First-principles data

SCAN predicts that SbBN2 (space group R3m, No. 160) has a density of states within about 0.2 eV of the Fermi level of 0.221 states/eV per atom and a mean Fermi velocity of 5.179 10⁵ m/s.

DFT (PBE) gives a free-standing 2D crystal of Ge4SSeTe2 (biaxial strain ε∥ = +1%) a mean electron effective mass of 0.20 m_e.